DFT results

Q: What does r2SCAN+rVV10 give for a surface O atom (bonded to H and Si, and to Hf of the adsorbate; level with the adsorbate-free surface's top heavy atom) beside the adsorbed product of the step O-HfCl3* + glycol → O-HfCl2(OCH2CH2OH)* + HCl (earlier: HfCl4 binds at O-H and loses Cl as HCl) on (101) face of alpha-cristobalite SiO$_{2}$ carrying 4.9 hydroxyls per square nanometre as single silanols (coverage = 0.61/nm2) (remark: the product may have lower forms)?
A: The bond distance R(O–H) is 0.97 Å, the bond distance R(O–Si) is 1.68 Å and the surface–adsorbate O–Hf bond length is 2.35 Å.